Q: What does DFT-PBE give for Pb2FeNbO6 (space group P4/mmm) (uniaxial strain ∥ [001]: -2%) (remark: not the ground state)?
A: The volume is 12.9 Å³ per atom.